Task: estimate the HSE06 result for TlGaSe₂ (thallium gallium selenide) [No. 140].
Answer: calculated energy band gap 0.93 eV
Measurements on TlGaSe2 (monoclinic, C2/c) find a band gap of 1.95 eV (indirect).